Calculated properties

| formula | method | remark | 298 K reaction enthalpy [kJ/mol] |
|---|---|---|---|
| gas-phase reaction Lu(NMe2)3 → LuH(NMe2)2 + MeN=CH2 | r²SCAN-D4//PBE0-D3(BJ) | not checked against measurements | 188.1 |